DFT results

FeWP (space group P6̄2m, No. 189) | r2SCAN | volume 12.1 Å^3/atom
AlMn₆V₃Si₂ (space group Immm, No. 71) | r2SCAN | heat of formation -0.36 eV/atom
TaRuHfO₇ (space group Immm, No. 71) | r²SCAN+rVV10 | heat of formation -2.48 eV/atom
FeMnYB₂ (space group I4̄m2, No. 119) | r2SCAN | density 5.96 g/cm³ | decomposition energy (negative if stable) 58 meV/atom | cohesive energy of the solid 5.24 eV/atom | electronic density of states at the Fermi level N(E_F) 0.43 per eV per atom
Mg₂Gd₂O₅ (space group R3̄m, No. 166) | r2SCAN | density 6.17 g/cm³ | decomposition energy (negative if stable) 223 meV/atom | cohesive energy of the solid 6.02 eV/atom
RuTiScO₆ (space group P312, No. 149) | r²SCAN+U | volume 11.1 Å^3/atom
SbSeS₅ (space group P1, No. 1) | r²SCAN+rVV10 | heat of formation -0.01 eV/atom
Ga₄BaC₅ (space group P2₁/m, No. 11) | r²SCAN+rVV10 | volume 16.0 Å^3/atom